With r2SCAN, we obtain for hexagonal Be1 Pb1 S1 Se1 [P6₃mc, hexagonal] an electron effective mass m* of 0.36 m_e.

Calculations on hexagonal AlS (aluminum monosulfide) [P6₃mc, hexagonal] with PBEsol+D3(BJ) yield an electron effective mass m* of 0.55 m_e.

With PBE, we obtain for orthorhombic Ba1 O6 Pb1 Ti2 [Amm2, orthorhombic] (+1.5% biaxial strain in the (001) plane) an electron effective mass m* of 0.90 m_e.

With LDA, we obtain for ZrCl4 [P2/c] (+1.5% shear strain between [010] and [001]) an electron effective mass m* of 2.15 m_e.